We ran scalar-relativistic CCSD(T) on an isolated Zn⁰–Te⁰ atom pair (lowest potential curve found, separated-atom asymptote set to zero) (remark: not checked against measurements) and found that its interaction energy (2.2 Å apart) is -0.610 eV and its interaction energy (2.4 Å apart) is -0.760 eV.
When an isolated W⁰–Pb⁰ atom pair (lowest potential curve found, separated-atom asymptote set to zero) is calculated with scalar-relativistic ωB97M-V (remark: not checked against measurements), the interaction energy (1 Å apart) is 349.2 eV and the interaction energy (1.1 Å apart) is 224.0 eV.
When an isolated Fe⁰–Tc⁰ atom pair (lowest potential curve found, separated-atom asymptote set to zero) is calculated with scalar-relativistic Hartree-Fock (remark: not checked against measurements), the interaction energy (2 Å apart) is 3.621 eV.
We ran scalar-relativistic LDA on an isolated K⁰–Ta⁰ atom pair (lowest potential curve found, separated-atom asymptote set to zero) (remark: not checked against measurements) and found that its interaction energy (0.3 Å apart) is 7970.7 eV, its interaction energy (0.35 Å apart) is 5315.7 eV, its interaction energy (0.4 Å apart) is 3657.1 eV, its interaction energy (0.45 Å apart) is 2559.5 eV, its interaction energy (0.5 Å apart) is 1829.7 eV and its interaction energy (0.6 Å apart) is 1004.3 eV.
When an isolated La⁰–Ta⁰ atom pair (lowest potential curve found, separated-atom asymptote set to zero) is calculated with scalar-relativistic Hartree-Fock (remark: not checked against measurements; lacks spin-orbit coupling, which matters here), the interaction energy (1.8 Å apart) is 10.34 eV, the interaction energy (2 Å apart) is 3.812 eV and the interaction energy (2.2 Å apart) is 1.410 eV.
When an isolated O⁰–Sn⁰ atom pair (lowest potential curve found, separated-atom asymptote set to zero) is calculated with scalar-relativistic r2SCAN (remark: not checked against measurements), the interaction energy (1.1 Å apart) is 37.97 eV, the interaction energy (1.2 Å apart) is 20.29 eV, the interaction energy (1.3 Å apart) is 9.030 eV, the interaction energy (1.4 Å apart) is 2.114 eV, the interaction energy (1.5 Å apart) is -1.961 eV and the interaction energy (1.6 Å apart) is -4.209 eV.
When an isolated Ar⁰–Pt⁰ atom pair (lowest potential curve found, separated-atom asymptote set to zero) is calculated with scalar-relativistic CCSD(T) (remark: not checked against measurements; lacks spin-orbit coupling, which matters here), the interaction energy (2.8 Å apart) is 0.045 eV.
When an isolated Ag⁰–Lu⁰ atom pair (lowest potential curve found, separated-atom asymptote set to zero) is calculated with scalar-relativistic LDA (remark: not checked against measurements), the interaction energy (0.9 Å apart) is 376.8 eV, the interaction energy (1 Å apart) is 228.4 eV, the interaction energy (1.1 Å apart) is 141.8 eV, the interaction energy (1.2 Å apart) is 89.46 eV, the interaction energy (1.3 Å apart) is 56.80 eV and the interaction energy (1.4 Å apart) is 35.82 eV.
When an isolated Sc⁰–Hf⁰ atom pair (lowest potential curve found, separated-atom asymptote set to zero) is calculated with scalar-relativistic ωB97M-V (remark: not checked against measurements), the interaction energy (0.7 Å apart) is 612.8 eV, the interaction energy (0.8 Å apart) is 362.2 eV and the interaction energy (0.9 Å apart) is 219.4 eV.
We ran scalar-relativistic LDA on an isolated C⁰–Au⁰ atom pair (lowest potential curve found, separated-atom asymptote set to zero) (remark: not checked against measurements) and found that its interaction energy (0.5 Å apart) is 743.0 eV, its interaction energy (0.6 Å apart) is 415.6 eV, its interaction energy (0.7 Å apart) is 234.0 eV, its interaction energy (0.8 Å apart) is 133.0 eV, its interaction energy (0.9 Å apart) is 76.25 eV and its interaction energy (1 Å apart) is 43.43 eV.
We ran scalar-relativistic PBE0 on an isolated Ne⁰–Cd⁰ atom pair (lowest potential curve found, separated-atom asymptote set to zero) (remark: not checked against measurements) and found that its interaction energy (3 Å apart) is 0.061 eV.
When an isolated Li⁰–W⁰ atom pair (lowest potential curve found, separated-atom asymptote set to zero) is calculated with scalar-relativistic MP2 (remark: not checked against measurements; lacks spin-orbit coupling, which matters here), the interaction energy (1.3 Å apart) is 8.329 eV, the interaction energy (1.4 Å apart) is 5.956 eV, the interaction energy (1.5 Å apart) is 4.462 eV, the interaction energy (1.8 Å apart) is 0.835 eV and the interaction energy (2 Å apart) is -0.385 eV.
We ran scalar-relativistic LDA on an isolated Sc⁰–Co⁰ atom pair (lowest potential curve found, separated-atom asymptote set to zero) (remark: not checked against measurements) and found that its interaction energy (0.5 Å apart) is 1038.5 eV, its interaction energy (0.6 Å apart) is 529.1 eV, its interaction energy (0.7 Å apart) is 278.9 eV, its interaction energy (0.8 Å apart) is 153.9 eV, its interaction energy (0.9 Å apart) is 87.42 eV and its interaction energy (1 Å apart) is 49.03 eV.
We ran scalar-relativistic r2SCAN on an isolated B⁰–Ca⁰ atom pair (lowest potential curve found, separated-atom asymptote set to zero) (remark: not checked against measurements) and found that its interaction energy (0.1 Å apart) is 7533.6 eV, its interaction energy (0.125 Å apart) is 5307.3 eV, its interaction energy (0.15 Å apart) is 3937.1 eV, its interaction energy (0.2 Å apart) is 2373.4 eV, its interaction energy (0.25 Å apart) is 1522.1 eV and its interaction energy (0.3 Å apart) is 1015.5 eV.
We ran scalar-relativistic ωB97M-V on an isolated pair of neutral Si and Lu atoms (lowest electronic state found, relative to the separate atoms) (remark: not checked against measurements) and found that its interaction energy (2 Å apart) is 0.213 eV and its interaction energy (2.2 Å apart) is -1.358 eV.
When an isolated pair of neutral I and Au atoms (lowest electronic state found, relative to the separate atoms) is calculated with scalar-relativistic CCSD(T) (remark: not checked against measurements), the interaction energy (0.45 Å apart) is 6234.9 eV, the interaction energy (0.5 Å apart) is 4519.9 eV, the interaction energy (0.6 Å apart) is 2541.7 eV, the interaction energy (0.7 Å apart) is 1475.3 eV, the interaction energy (0.8 Å apart) is 888.0 eV and the interaction energy (0.9 Å apart) is 556.3 eV.
When an isolated pair of neutral He and As atoms (lowest electronic state found, relative to the separate atoms) is calculated with scalar-relativistic r2SCAN (remark: not checked against measurements), the interaction energy (0.7 Å apart) is 56.68 eV, the interaction energy (0.8 Å apart) is 34.32 eV, the interaction energy (0.9 Å apart) is 21.18 eV, the interaction energy (1 Å apart) is 13.43 eV, the interaction energy (1.1 Å apart) is 8.842 eV and the interaction energy (1.2 Å apart) is 6.103 eV.
We ran scalar-relativistic Hartree-Fock on an isolated Se⁰–Br⁰ atom pair (lowest potential curve found, separated-atom asymptote set to zero) (remark: not checked against measurements) and found that its interaction energy (0.7 Å apart) is 601.0 eV, its interaction energy (0.8 Å apart) is 356.6 eV, its interaction energy (0.9 Å apart) is 224.7 eV, its interaction energy (1 Å apart) is 147.3 eV, its interaction energy (1.1 Å apart) is 98.22 eV and its interaction energy (1.2 Å apart) is 65.38 eV.
We ran scalar-relativistic Hartree-Fock on an isolated C⁰–Na⁰ atom pair (lowest potential curve found, separated-atom asymptote set to zero) (remark: not checked against measurements) and found that its interaction energy (0.7 Å apart) is 67.11 eV, its interaction energy (0.8 Å apart) is 42.54 eV, its interaction energy (0.9 Å apart) is 28.72 eV, its interaction energy (1 Å apart) is 20.45 eV, its interaction energy (1.1 Å apart) is 14.96 eV and its interaction energy (1.2 Å apart) is 11.02 eV.
When an isolated pair of neutral Mn and Ga atoms (lowest electronic state found, relative to the separate atoms) is calculated with scalar-relativistic LDA (remark: not checked against measurements), the interaction energy (0.25 Å apart) is 8236.8 eV, the interaction energy (0.3 Å apart) is 5336.9 eV, the interaction energy (0.35 Å apart) is 3659.9 eV, the interaction energy (0.4 Å apart) is 2538.7 eV, the interaction energy (0.45 Å apart) is 1744.9 eV and the interaction energy (0.5 Å apart) is 1228.6 eV.
When an isolated P⁰–Lu⁰ atom pair (lowest potential curve found, separated-atom asymptote set to zero) is calculated with scalar-relativistic r2SCAN (remark: not checked against measurements), the interaction energy (2 Å apart) is -2.108 eV and the interaction energy (2.2 Å apart) is -3.032 eV.
When an isolated Ne⁰–Pd⁰ atom pair (lowest potential curve found, separated-atom asymptote set to zero) is calculated with scalar-relativistic Hartree-Fock (remark: not checked against measurements), the interaction energy (1.8 Å apart) is 2.281 eV, the interaction energy (2 Å apart) is 1.108 eV, the interaction energy (2.2 Å apart) is 0.588 eV, the interaction energy (2.4 Å apart) is 0.345 eV and the interaction energy (2.6 Å apart) is 0.216 eV.
When an isolated pair of neutral Ne and V atoms (lowest electronic state found, relative to the separate atoms) is calculated with scalar-relativistic PBE0 (remark: not checked against measurements), the interaction energy (0.125 Å apart) is 11301.5 eV, the interaction energy (0.15 Å apart) is 8217.8 eV, the interaction energy (0.2 Å apart) is 4705.7 eV, the interaction energy (0.25 Å apart) is 2930.5 eV, the interaction energy (0.3 Å apart) is 1961.9 eV and the interaction energy (0.35 Å apart) is 1388.2 eV.
When an isolated pair of neutral Mn and Pb atoms (lowest electronic state found, relative to the separate atoms) is calculated with scalar-relativistic Hartree-Fock (remark: not checked against measurements), the interaction energy (0.35 Å apart) is 7437.0 eV, the interaction energy (0.4 Å apart) is 5075.2 eV, the interaction energy (0.45 Å apart) is 3591.3 eV, the interaction energy (0.5 Å apart) is 2609.4 eV, the interaction energy (0.6 Å apart) is 1420.1 eV and the interaction energy (0.7 Å apart) is 800.9 eV.